Simulation summary

MgZr6Zn2 [C2/m, #12] / r2SCAN / occupation n_4d per Zr atom: 3.2 / DOS-weighted average of E − EF over occupied Zr 4d states: -1.49 eV / occupation n_3d per Zn atom: 9.9 / DOS-weighted average of E − EF over occupied Zn 3d states: -7.36 eV
BaAu2SiTe4 [I-42m, #121] / r2SCAN+rVV10 / occupation n_5p per Ba atom: 6.0 / DOS-weighted average of E − EF over occupied Ba 5p states: -14.27 eV / occupation n_5d per Au atom: 9.8 / DOS-weighted average of E − EF over occupied Au 5d states: -4.24 eV / occupation n_3p per Si atom: 2.5 / occupation n_5s per Te atom: 1.8
Ac4IrBr5 [Immm, #71] / r2SCAN+rVV10 / occupation n_6d per Ac atom: 1.9 / DOS-weighted average of E − EF over occupied Ac 6d states: -2.95 eV / occupation n_5f per Ac atom: 0.3 / DOS-weighted average of E − EF over occupied Ac 5f states: -3.59 eV / occupation n_5d per Ir atom: 7.8 / DOS-weighted average of E − EF over occupied Ir 5d states: -2.67 eV
FeZr2F11 [Ibam, #72] / r2SCAN+U / occupation n_3d per Fe atom: 5.5 / centroid of the occupied Fe 3d PDOS (E_VBM = 0): -5.30 eV / occupation n_4d per Zr atom: 1.5 / centroid of the occupied Zr 4d PDOS (E_VBM = 0): -2.91 eV / occupation n_2p per F atom: 5.6 / centroid of the occupied F 2p PDOS (E_VBM = 0): -1.71 eV
C8H26Br6O4S4Te [P-1, #2] / r2SCAN+rVV10 / occupation n_5s per Te atom: 2.0 / centroid of the occupied Te 5s PDOS (E_VBM = 0): -10.65 eV / occupation n_5p per Te atom: 2.4 / centroid of the occupied Te 5p PDOS (E_VBM = 0): -4.08 eV / occupation n_3p per S atom: 2.7 / centroid of the occupied S 3p PDOS (E_VBM = 0): -4.74 eV
ScAg3In [Cmcm, #63] / r2SCAN / occupation n_3d per Sc atom: 1.9 / DOS-weighted average of E − EF over occupied Sc 3d states: -2.02 eV / occupation n_4d per Ag atom: 9.8 / DOS-weighted average of E − EF over occupied Ag 4d states: -5.37 eV / occupation n_5s per In atom: 1.3 / DOS-weighted average of E − EF over occupied In 5s states: -6.34 eV
BaMgGa2Si [Imm2] / r2SCAN / occupation n_3p per Si atom: 3.4 / DOS-weighted average of E − EF over occupied Si 3p states: -2.75 eV
Sc3CoPd [Fmmm, #69] / r2SCAN / occupation n_3d per Sc atom: 1.9 / DOS-weighted average of E − EF over occupied Sc 3d states: -1.80 eV / occupation n_3d per Co atom: 8.0 / DOS-weighted average of E − EF over occupied Co 3d states: -1.90 eV / occupation n_4d per Pd atom: 9.3 / DOS-weighted average of E − EF over occupied Pd 4d states: -3.59 eV
SrPb2Sb2 [R-3m, #166] / r2SCAN+rVV10 / occupation n_6s per Pb atom: 1.8 / DOS-weighted average of E − EF over occupied Pb 6s states: -8.67 eV / occupation n_6p per Pb atom: 2.1 / occupation n_5s per Sb atom: 1.7 / DOS-weighted average of E − EF over occupied Sb 5s states: -9.37 eV / occupation n_5p per Sb atom: 4.0
Sc6Fe2Si [Immm] / r2SCAN / occupation n_3d per Sc atom: 1.9 / DOS-weighted average of E − EF over occupied Sc 3d states: -1.44 eV / occupation n_3d per Fe atom: 6.9 / DOS-weighted average of E − EF over occupied Fe 3d states: -2.24 eV / occupation n_3p per Si atom: 3.5 / DOS-weighted average of E − EF over occupied Si 3p states: -2.59 eV
LaNi3Pd2 [P6/mmm, #191] / r2SCAN / occupation n_4d per Pd atom: 9.3 / DOS-weighted average of E − EF over occupied Pd 4d states: -3.32 eV
C24H20BRb [I-42m, #121] / r2SCAN+rVV10 / occupation n_4p per Rb atom: 6.0 / centroid of the occupied Rb 4p PDOS (E_VBM = 0): -9.46 eV / occupation n_2p per B atom: 2.3 / centroid of the occupied B 2p PDOS (E_VBM = 0): -3.27 eV / occupation n_2p per C atom: 3.2 / centroid of the occupied C 2p PDOS (E_VBM = 0): -4.47 eV
Ti3Pd4P4 [Pm, #6] / r2SCAN / occupation n_3d per Ti atom: 2.9 / DOS-weighted average of E − EF over occupied Ti 3d states: -2.43 eV / occupation n_4d per Pd atom: 9.2 / DOS-weighted average of E − EF over occupied Pd 4d states: -4.15 eV / occupation n_3p per P atom: 3.8 / DOS-weighted average of E − EF over occupied P 3p states: -4.45 eV
MoNiIr [Imm2, #44] / r2SCAN / occupation n_4d per Mo atom: 5.2 / DOS-weighted average of E − EF over occupied Mo 4d states: -3.11 eV / occupation n_3d per Ni atom: 8.8 / DOS-weighted average of E − EF over occupied Ni 3d states: -1.85 eV / occupation n_5d per Ir atom: 7.9 / DOS-weighted average of E − EF over occupied Ir 5d states: -3.54 eV
C20H12Cl4N2 [P21/c, #14] / r2SCAN+rVV10 / occupation n_3p per Cl atom: 5.0 / centroid of the occupied Cl 3p PDOS (E_VBM = 0): -3.76 eV
Nb2CoSi2 [C2/m] / r2SCAN / occupation n_4d per Nb atom: 4.4 / DOS-weighted average of E − EF over occupied Nb 4d states: -2.69 eV / occupation n_3d per Co atom: 8.0 / DOS-weighted average of E − EF over occupied Co 3d states: -2.33 eV / occupation n_3p per Si atom: 2.9 / DOS-weighted average of E − EF over occupied Si 3p states: -4.17 eV